DFT results

| Compound | System | Method | Remark | Intensity-weighted harmonic frequency ΣI_iω_i/ΣI_i [cm⁻¹] | Harmonic band position after H → D exchange [cm⁻¹] |
|---|---|---|---|---|---|
| α-cristobalite SiO2(101) with 4.9 single silanols per nm² | band of the Si-O stretch of OH bonded to Si (mixed with the motion of the slab's own bonds; bend of OH bonded to Si; the higher in wavenumber of 2 such; 6 modes per cell) at the reacting site after the step Zr-O-H* + HfCl4 → Zr-O-HfCl3* + HCl (earlier: ZrCl4 binds at O-H and loses Cl as HCl, then H2O replaces the grafted group's Cl with OH, releasing HCl (three times)), 1.6 nm² cell | r2SCAN+rVV10 | such values missed their lab check in r2SCAN+rVV10; the product may have lower forms | 969 | 944 |